1. TiSi2 (Strukturbericht C54), (131) twin boundary, Ru on Ti site, substituting on the most compressed Ti site, one solute atom per 0.73 nm², with a the shortest axis and c the longest: DFT (r2SCAN) (remark: not checked against measurements) bulk-to-segregation-site energy difference for the solute, substitutional in bulk TiSi2 as reference (negative = exothermic segregation) 0.38 eV